When the reaction [C7H17NO2Si]H* + Ru(EtCp)2 → [C7H17NO2Si]Ru(EtCp)* + EtCpH (Ru(EtCp)2 = bis(ethylcyclopentadienyl)ruthenium) at a full inhibitor layer of (3-aminopropyl)triethoxysilane (bound by APTES + H* → SiC7H18NO2* + C2H6O; 1.4 per nm²) on a-SiO2 (4.1 OH/nm²) (1.45 nm² cell, gas at 10 Pa) is calculated with transition-state theory on HSE06-D3(BJ)//r²SCAN+rVV10 (remark: not checked against measurements; one patch of a glass that a learned potential made; the separated products may be too high; the slab has a lower form; with estimated vibrations), the kB T² d ln k_des/dT for the gaseous product at 250 °C is 0.91 eV and the log10 k_des (k_des in s⁻¹) for the gaseous product at 250 °C is 11.8.